First-principles data

When VMo2 (#12) is calculated with SevenNet-0 (machine-learned potential), the volume is 15.1 Å³/atom.
We ran r²SCAN+D3(BJ)-ATM on ZrIn3 (#139) (+2.4% equibiaxial strain in (001)) and found that its density of states within about 0.2 eV of the Fermi level is 0.388 states/eV per atom, its mean Fermi velocity is 6.030 10⁵ m/s, its energy relative to the unstrained cell is 14.87 meV/atom and its mean in-plane stress, positive in tension is 4.143 GPa.
We ran rVV10 on AsSb3Se2Te4 (#160) and found that its lowest optical phonon at the zone centre (negative if imaginary) is 17.37 cm⁻¹.
When CsKPdI4 (#47) is calculated with SevenNet-l3i5 (machine-learned potential), the energy of formation is -1.09 eV/atom.
We ran PET-MAD-S 1.6 (machine-learned potential) on Tl2PbBr2I2 (C2/m) and found that its energy of formation is -1.01 eV/atom.
We ran r²SCAN on Ga6PNSb4 (#21) and found that its volume is 23.8 Å³/atom.
When MgCu2SiTe3Se (#8) is calculated with PBEsol (remark: without LO-TO splitting), the top optical phonon is 366 cm-1.
We ran GFN1-xTB (tight binding) on In2GaN3 (#164) (+1.5% [0001] uniaxial strain) and found that its energy relative to the unstrained cell is 1.160 meV/atom and its uniaxial stress, positive in tension is 1.837 GPa.
When Ga2Al3P3N2 (R3m) is calculated with r²SCAN, the lowest optical phonon at the zone centre (negative if imaginary) is 70.95 cm⁻¹.
We ran r²SCAN+rVV10 on Ni2CuAgC8N8 (Amm2) and found that its net moment is 0.10 μB/atom.
When CdAl2SeTe3 (#1) (+3% [010] uniaxial strain) is calculated with PBEsol, the volume is 30.4 Å³/atom.
When KGaGeSeS3 (#1) is calculated with PBEsol, the bulk modulus is 22 GPa.
We ran PET-MAD-S 1.6 (machine-learned potential) on CuGa3P2Te2 (P-4m2) (on the lattice of CuIn3P2Te2) and found that its lowest optical phonon at the zone centre (negative if imaginary) is 59.45 cm⁻¹.
When Mo2GaC MAX phase (#194) is calculated with TPSS, the density of states within about 0.2 eV of the Fermi level is 0.578 states/eV per atom and the energy relative to the R3m structure is -0.17 meV/atom.
When CuHg2InTe4 (#8) is calculated with r²SCAN+SOC (remark: doubtful: the gap is so narrow that the bands may be crossed or inverted), the computed smallest direct gap is 0.039 eV.
When TiSn3S3Se5 (#156) (uniaxial [1-100] strain of +1.6%, laterally clamped) is calculated with PET-MAD-S 1.6+D3(BJ) (machine-learned potential), the energy relative to the unstrained cell is 2.143 meV/atom and the uniaxial stress, positive in tension is 1.753 GPa.
When TaNb2N5 (#36) is calculated with r²SCAN, the hole mass (harmonic mean over directions) is 0.566 m_e, the highest zone-centre vibration of the computed cell is 857.9 cm⁻¹ and the energy of mixing from Ta3N5 and Nb3N5 in the Cmcm structure is 2.085 meV/atom.
We ran PBEsol on BaSiSe3 (#12) and found that its elastic Debye temperature is 168.1 K.
We ran PET-OMat-S (machine-learned potential) on Y3Pd2Al (#123) and found that its shear modulus (Hill average) is 32.77 GPa, its Young's modulus (Hill average) is 86.06 GPa, its elastic constant C11 is 118.2 GPa, its elastic constant C12 is 54.24 GPa, its elastic constant C13 is 61.19 GPa and its elastic constant C33 is 102.0 GPa.
We ran HSE06 on HfZr2Au (P4/mmm) and found that its volume is 21.4 Å³/atom.
We ran optB88-vdW on Ti3Se (#63) (at the lattice parameters of Ti3S) and found that its density of states within about 0.2 eV of the Fermi level is 0.739 states/eV per atom.
When Cs2PtCl2Br2 (#25) is calculated with HISS, the lowest optical phonon at the zone centre (negative if imaginary) is 48.91 cm⁻¹.
When ordered Cd0.25Hg0.5Zn0.25Te0.25S0.75 (#38) is calculated with MACE-MPA-0 (machine-learned potential), the shear modulus (Hill average) is 14.84 GPa, the Young's modulus (Hill average) is 40.11 GPa, the highest zone-centre vibration of the computed cell is 247.8 cm⁻¹, the energy of mixing from CdHg2ZnTe4 and CdHg2ZnS4 in the Amm2 structure is 14.77 meV/atom, the Poisson's ratio (Hill average) is 0.352 and the longitudinal speed of sound in a polycrystal is 3.270 km/s.
When Hf4ZnO2S (#187) is calculated with HSE06 (remark: doubtful: it includes the strain energy of another functional's geometry), the energy of formation is -1.39 eV/atom.
We ran PET-OMat-S (machine-learned potential) on NbSb4 (#15) and found that its bulk modulus is 53 GPa.
We ran r²SCAN on KNaIn2IBr3 (Pm) and found that its energy of formation is -1.32 eV/atom.
When GeSiC2 (R3m) (at 5 GPa) is calculated with r²SCAN, the lattice constant a is 3.127 Å, the lattice constant c is 16.04 Å, the density is 4.577 g/cm³, the mean distance to the nearest neighbour is 1.761 Å, the shortest distance from Ge to its first shell of neighbours is 1.952 Å and the longest distance from Ge to its first shell of neighbours is 1.952 Å.
We ran r²SCAN on Hf4CN3 (I4/mmm) and found that its phonon-limited resistivity at 300 K is 13.8 μΩ cm.
We ran r²SCAN on CsCl-type PdAl and found that its density of states within about 0.2 eV of the Fermi level is 0.299 states/eV per atom and its mean Fermi velocity is 11.02 10⁵ m/s.
When ZrPdAg (#129) is calculated with MACE-MPA-0 (machine-learned potential), the energy of formation is -0.37 eV/atom.
When TaW2Ru (F-43m) is calculated with LAK (remark: doubtful), the mean Fermi velocity is 4.219 10⁵ m/s.
We ran HSE03+SOC on Al4NSb3 (I-42m) (+4.5% uniaxial strain along [110]) and found that its computed smallest direct gap is 0.522 eV, its energy relative to the unstrained cell is 13.68 meV/atom and its uniaxial stress, positive in tension is 4.125 GPa.